Simulation summary

compound	space group	method	bulk modulus K [GPa]
Ba<sub>2</sub>Cu<sub>5</sub>LaS<sub>6</sub>	C2/m	r²SCAN	57
AlInO<sub>6</sub>Te	P-31c	r²SCAN	180
Ti<sub>3</sub>VZn<sub>2</sub>	P4/mmm	r²SCAN	119
SrScAu4Zn2	R-3m	r²SCAN	73
AlTaV<sub>2</sub>	P4/mmm	r²SCAN	146
PbPtF6	R-3m	r²SCAN	68
RuRhGaGe	F-43m	r²SCAN	218
MgO<sub>6</sub>PtY<sub>2</sub>	P2<sub>1</sub>/c	r²SCAN	180
C<sub>16</sub>H<sub>14</sub>BaO<sub>8</sub>	C2/c	r²SCAN+rVV10	14
Cu<sub>2</sub>Ge<sub>2</sub>LaSc	P-3m1	r²SCAN	96
LaNi<sub>2</sub>Si<sub>2</sub>	P4/nmm	r²SCAN	129
Ag<sub>6</sub>F<sub>8</sub>Pd	P-31m	r²SCAN	60